Calculated properties

Formula & Space group & System & Theory & Remark & Result \\
\hline
carbon & Fd-3m, cubic & N-S pair (NC–SC), charge 0, spin 1/2, about Cs symmetry, nucleus: C with 3 C at 1.49 to 1.53 Å and 1 S at 1.77 Å, 1.77 Å from the atom with the most spin & HSE06 & this charge is never the stable one & isotropic ¹³C hyperfine coupling a 174 MHz; axial ¹³C hyperfine coupling b (A∥ = a + 2b) 11.6 MHz; net spin on the atom (in its Voronoi cell) 0.112 electrons; net s spin on the atom (in its PAW sphere) 0.023 electrons; net p spin on the atom (in its PAW sphere) 0.064 electrons \\
4H-carborundum & P63mc, hexagonal & Pt-for-Si substitution (PtSi), 4H polytype, charge +1, spin 1/2, on the hexagonal site of Si, about Cs symmetry, nucleus: C with 3 Si at 1.86 to 1.87 Å and 1 Pt at 2.07 Å, 2.07 Å from the atom with the most spin & PBEsol on HSE06 geometries & - & isotropic ¹³C hyperfine coupling a 28.1 MHz; axial ¹³C hyperfine coupling b (A∥ = a + 2b) 18.4 MHz; net spin on the atom (in its Voronoi cell) 0.200 electrons \\